formula & symmetry & case & method & result \\
\hline
orthorhombic ordered MnS0.5Te0.5 & Pmn2_1 & at 1.5 gigapascals & optB88-vdW & electronic density of states near the Fermi level (within about 0.2 eV) 0.607 states/eV per atom; electron spin polarization in an energy window around E_F -50.10 %; largest atomic spin magnetic moment 4.288 μ_B \\
GaBNAs & P-6m2 & - & MS-PBEl & calculated E_g 0.23 eV \\